CrTiSb$_2$ in P$\bar{3}$m1, (10$\bar{1}$0) surface plane, 7.0 Å thick film / PW91 (remark: doubtful: it includes the strain energy of another functional's geometry) / specific surface energy: 1.05 J/m2
Mg$_2$SrN$_2$ in P$\bar{3}$m1, (11$\bar{2}$0) surface plane, 7.3 Å thick film / PBE+D3(BJ) (remark: doubtful: it includes the strain energy of another functional's geometry) / specific surface energy: 1.81 J/m2
V2CO in R-3m, (11-20) surface, 4.4 Å film / SevenNet-l3i5 (machine-learned potential) / specific surface energy: 2.27 J/m2
rock-salt barium sulphide, (001) surface plane, 12.9 Å thick film / DFT (PBE) / specific surface energy: 0.31 J/m2
ordered CdS$_{0.5}$Se$_{0.5}$ in P4/mmm, (110) surface plane, 13.8 Å thick film / PBEsol+D3(BJ) (remark: doubtful: it includes the strain energy of another functional's geometry) / specific surface energy: 0.66 J/m2
lithium zinc thiophosphate in I$\bar{4}$, (100) surface plane, 14.3 Å thick film / PET-OMat-S (machine-learned potential) / specific surface energy: 0.24 J/m2
PdPtFe$_2$ in Pmmm, (110) surface plane, 4.3 Å thick film / EAM (force field) / specific surface energy: 2.02 J/m2
CsCl-type RuSi in Pm-3m, (110) surface, 16.6 Å film / PET-OMAD-S (machine-learned potential) / specific surface energy: 1.76 J/m2
CrSi2-type tantalum digermanide, (0001) surface plane, 11.2 Å thick film / PET-OMat-S (machine-learned potential) / specific surface energy: 1.48 J/m2
cesium hexaiodostannate(IV) in Fm$\bar{3}$m, (111) surface plane, 7.0 Å thick film / DFT (r2SCAN) (remark: doubtful: it includes the strain energy of another functional's geometry) / specific surface energy: 0.06 J/m2
sudburyite (palladium antimonide) in P6$_3$/mmc, (11$\bar{2}$0) surface plane, 8.1 Å thick film / PET-OMAD-S (machine-learned potential) / specific surface energy: 0.86 J/m2
ordered Hf$_{0.5}$Zr$_{0.5}$N in C2/m, (010) surface plane, 6.5 Å thick film / revPBE (remark: doubtful: it includes the strain energy of another functional's geometry) / specific surface energy: 2.65 J/m2
PtRu in P$\bar{6}$m2, (11$\bar{2}$0) surface plane, 8.2 Å thick film / PET-OMat-S (machine-learned potential) / specific surface energy: 2.33 J/m2
zabuyelite (lithium carbonate), (001) surface plane, 8.7 Å thick film / RPBE (remark: doubtful: it includes the strain energy of another functional's geometry) / specific surface energy: 0.13 J/m2
barium disilicide in P6/mmm, (11$\bar{2}$0) surface plane, 4.1 Å thick film / DFT (PBEsol) / specific surface energy: 0.67 J/m2
GaHgScO$_4$ in R3m, (11$\bar{2}$0) surface plane, 8.3 Å thick film / DFT (LDA) (remark: doubtful: it includes the strain energy of another functional's geometry) / specific surface energy: 0.97 J/m2